Computed values

[DFT-r2SCAN] As1 Lu1 Se1 [Pnma]: absorption cross section per unit volume of a small sphere in water from 400 to 700 nm = 16 μm²/μm³, absorption cross section per unit volume of a small sphere in water from 700 to 1350 nm = 3.1 μm²/μm³
[DFT-r2SCAN] B1 Ca1 Co2 Si1 [I4mm]: absorption cross section per unit volume of a small sphere in water from 400 to 700 nm = 17 μm²/μm³, absorption cross section per unit volume of a small sphere in water from 700 to 1350 nm = 8.1 μm²/μm³
[DFT-r2SCAN] Sr4Ir2In3 [C2/m]: absorption cross section per unit volume of a small sphere in water from 400 to 700 nm = 24 μm²/μm³, absorption cross section per unit volume of a small sphere in water from 700 to 1350 nm = 6.7 μm²/μm³
[r2SCAN+rVV10] Y6Pt2Te3S [C2/m]: absorption cross section per unit volume of a small sphere in water from 400 to 700 nm = 11 μm²/μm³, absorption cross section per unit volume of a small sphere in water from 700 to 1350 nm = 14 μm²/μm³
[DFT-r2SCAN] La1 Zr2 [Cmcm]: absorption cross section per unit volume of a small sphere in water from 400 to 700 nm = 13 μm²/μm³, absorption cross section per unit volume of a small sphere in water from 700 to 1350 nm = 3.4 μm²/μm³
[DFT-r2SCAN] Au3 Ge1 Sb2 [I4/mmm]: absorption cross section per unit volume of a small sphere in water from 400 to 700 nm = 7.6 μm²/μm³, absorption cross section per unit volume of a small sphere in water from 700 to 1350 nm = 1.7 μm²/μm³
[DFT-r2SCAN] MoFe3 [P4/mmm]: absorption cross section per unit volume of a small sphere in water from 400 to 700 nm = 11 μm²/μm³, absorption cross section per unit volume of a small sphere in water from 700 to 1350 nm = 4.1 μm²/μm³
[DFT-r2SCAN] Y5PtAu2 [Pbam]: absorption cross section per unit volume of a small sphere in water from 400 to 700 nm = 24 μm²/μm³, absorption cross section per unit volume of a small sphere in water from 700 to 1350 nm = 6.8 μm²/μm³
[DFT-r2SCAN] Ni1 Pd3 Te2 [Ibam]: absorption cross section per unit volume of a small sphere in water from 400 to 700 nm = 22 μm²/μm³, absorption cross section per unit volume of a small sphere in water from 700 to 1350 nm = 6.5 μm²/μm³
[DFT-r2SCAN] Mg1 Rh4 Si1 Zn2 [P4/mmm]: absorption cross section per unit volume of a small sphere in water from 400 to 700 nm = 17 μm²/μm³, absorption cross section per unit volume of a small sphere in water from 700 to 1350 nm = 7.4 μm²/μm³
[DFT-r2SCAN] Ti2NbZnN [P4/mmm]: absorption cross section per unit volume of a small sphere in water from 400 to 700 nm = 12 μm²/μm³, absorption cross section per unit volume of a small sphere in water from 700 to 1350 nm = 4.5 μm²/μm³
[DFT-r2SCAN] Ag1 Ba2 Pd6 Sb1 [C2/m]: absorption cross section per unit volume of a small sphere in water from 400 to 700 nm = 19 μm²/μm³, absorption cross section per unit volume of a small sphere in water from 700 to 1350 nm = 5.5 μm²/μm³
[DFT-r2SCAN] Cu1 Ni5 Ti2 [I4/mmm]: absorption cross section per unit volume of a small sphere in water from 400 to 700 nm = 7.7 μm²/μm³, absorption cross section per unit volume of a small sphere in water from 700 to 1350 nm = 1.8 μm²/μm³
[DFT-r2SCAN] Ag2 Mg1 Sn2 Sr1 [P-3m1]: absorption cross section per unit volume of a small sphere in water from 400 to 700 nm = 15 μm²/μm³, absorption cross section per unit volume of a small sphere in water from 700 to 1350 nm = 11 μm²/μm³
[DFT-r2SCAN] Ga1 La1 Ni2 P1 [P4/nmm]: absorption cross section per unit volume of a small sphere in water from 400 to 700 nm = 20 μm²/μm³, absorption cross section per unit volume of a small sphere in water from 700 to 1350 nm = 7.9 μm²/μm³
[DFT-r2SCAN] Ba2 Cu15 Zn2 [R-3m]: absorption cross section per unit volume of a small sphere in water from 400 to 700 nm = 22 μm²/μm³, absorption cross section per unit volume of a small sphere in water from 700 to 1350 nm = 2.9 μm²/μm³
[DFT-r2SCAN] B4 Ga1 Sc3 [Pmmm]: absorption cross section per unit volume of a small sphere in water from 400 to 700 nm = 15 μm²/μm³, absorption cross section per unit volume of a small sphere in water from 700 to 1350 nm = 8.9 μm²/μm³
[DFT-r2SCAN] Ga2 Pd2 Sc1 [Pmmn]: absorption cross section per unit volume of a small sphere in water from 400 to 700 nm = 21 μm²/μm³, absorption cross section per unit volume of a small sphere in water from 700 to 1350 nm = 5.8 μm²/μm³
[DFT-r2SCAN] Ag1 Al4 Ca2 Pt3 [P-4m2]: absorption cross section per unit volume of a small sphere in water from 400 to 700 nm = 29 μm²/μm³, absorption cross section per unit volume of a small sphere in water from 700 to 1350 nm = 3.5 μm²/μm³
[DFT-r2SCAN] Mo1 Rh1 Ti1 V1 [P4mm]: absorption cross section per unit volume of a small sphere in water from 400 to 700 nm = 10 μm²/μm³, absorption cross section per unit volume of a small sphere in water from 700 to 1350 nm = 2.2 μm²/μm³
[DFT-r2SCAN] Ca2 Ni1 Zn1 [P2_1/m]: absorption cross section per unit volume of a small sphere in water from 400 to 700 nm = 24 μm²/μm³, absorption cross section per unit volume of a small sphere in water from 700 to 1350 nm = 7.1 μm²/μm³
[DFT-r2SCAN] Co3 Pd1 Sb8 [P2/m]: absorption cross section per unit volume of a small sphere in water from 400 to 700 nm = 8.3 μm²/μm³, absorption cross section per unit volume of a small sphere in water from 700 to 1350 nm = 3.5 μm²/μm³
[DFT-r2SCAN] L12 NbRu3 [Pm-3m]: absorption cross section per unit volume of a small sphere in water from 400 to 700 nm = 7.4 μm²/μm³, absorption cross section per unit volume of a small sphere in water from 700 to 1350 nm = 3.2 μm²/μm³
[DFT-r2SCAN] Ca1 Ga1 Rh2 Si1 [P4/nmm]: absorption cross section per unit volume of a small sphere in water from 400 to 700 nm = 21 μm²/μm³, absorption cross section per unit volume of a small sphere in water from 700 to 1350 nm = 4.7 μm²/μm³
[DFT-r2SCAN] Mg4Ag3In [P4/mmm]: absorption cross section per unit volume of a small sphere in water from 400 to 700 nm = 8.7 μm²/μm³, absorption cross section per unit volume of a small sphere in water from 700 to 1350 nm = 2.7 μm²/μm³
[DFT-r2SCAN] Cu2SF [Imma]: absorption cross section per unit volume of a small sphere in water from 400 to 700 nm = 27 μm²/μm³, absorption cross section per unit volume of a small sphere in water from 700 to 1350 nm = 21 μm²/μm³
[DFT-r2SCAN] SrIrPdGa2 [P4/nmm]: absorption cross section per unit volume of a small sphere in water from 400 to 700 nm = 22 μm²/μm³, absorption cross section per unit volume of a small sphere in water from 700 to 1350 nm = 5.7 μm²/μm³
[DFT-r2SCAN] Cu1 La1 Rh1 Sn2 [P4/nmm]: absorption cross section per unit volume of a small sphere in water from 400 to 700 nm = 17 μm²/μm³, absorption cross section per unit volume of a small sphere in water from 700 to 1350 nm = 5.9 μm²/μm³
[DFT-r2SCAN] Ga4 Rh2 Sc1 Y1 [Amm2]: absorption cross section per unit volume of a small sphere in water from 400 to 700 nm = 19 μm²/μm³, absorption cross section per unit volume of a small sphere in water from 700 to 1350 nm = 6.4 μm²/μm³
[DFT-r2SCAN] YMg14Ga [P-6m2]: absorption cross section per unit volume of a small sphere in water from 400 to 700 nm = 9.4 μm²/μm³, absorption cross section per unit volume of a small sphere in water from 700 to 1350 nm = 1.9 μm²/μm³
[DFT-r2SCAN] Mo2 Si6 Ta1 [C222]: absorption cross section per unit volume of a small sphere in water from 400 to 700 nm = 6.9 μm²/μm³, absorption cross section per unit volume of a small sphere in water from 700 to 1350 nm = 1.9 μm²/μm³
[DFT-r2SCAN] Ga2 La5 Ni1 [Pbam]: absorption cross section per unit volume of a small sphere in water from 400 to 700 nm = 19 μm²/μm³, absorption cross section per unit volume of a small sphere in water from 700 to 1350 nm = 5.0 μm²/μm³